Formula; Symmetry; System; Functional; Result
Ag2SnS2Te; Cmc2_1, No. 36; +1% axial strain in the [100] direction; HSE; "largest S–ligand distance in the first coordination shell 2.585 angstrom; average Poisson strain -0.318 %"
PtVMoS6; Cm, No. 8; pressure: 2 GPa; r2SCAN+rVV10; "largest S–ligand distance in the first coordination shell 2.503 angstrom; relative change in volume ΔV/V0 -3.788 %"
W2VSnS8; Imm2, No. 44; -1.5% biaxial strain parallel to (010); r2SCAN+D3(BJ); "largest S–ligand distance in the first coordination shell 2.518 angstrom; lattice strain Δd/d0 of the (010) planes 0.807 %"
PbCdSn4S6; P2/m; at 8 GPa; r²SCAN; "largest S–ligand distance in the first coordination shell 2.883 angstrom; relative change in volume ΔV/V0 -10.33 %"